Computed values

[PBEsol] ZrTe (zirconium monotelluride) (space group P-6m2): magnetic moment = 0.00 μB per atom
[r²SCAN] Sc₃Zr₂In₃ (space group Immm): elongation of the Wulff polyhedron = 1.1, equilibrium morphology flatness = 1.22, ⟨γ⟩_Wulff = 1.25 J/m², 5 nm particle formation energy = -0.201 eV atom⁻¹, sphericity of the Wulff shape = 0.92
[r2SCAN+rVV10] Ag₃Ga (space group P-6m2): formation energy = 0.00 eV atom⁻¹
[r²SCAN] Sc₂Mn₂C₃ (space group C2/m), point defect Heᵢ (remark: in a cell of 14 atoms): binding energy Eb of one inserted He atom = -2.01 eV, lattice volume expansion due to a single helium interstitial = 5.9 Å³
[HSE06] RbLuZnSe₃ (space group Cmcm): calculated smallest direct gap = 3.13 eV, calculated SOC-corrected band gap = 3.01 eV
[HSE06+D3] CuAlSeS (space group I2₁2₁2₁): formation energy = -0.85 eV atom⁻¹
[r²SCAN] Y₂BiO₂ (space group I4/mmm): formation energy = -2.94 eV atom⁻¹
[r²SCAN] PuMgRhIn₃ (space group Pmma): maximum atomic magnetic moment μ_max = 4.99 μB, saturation magnetization = 0.00 T, absolute spin polarisation at the Fermi level = 0.00 %, energy gain of the FM state over the most stable alternative spin configuration = -23 meV per magnetic atom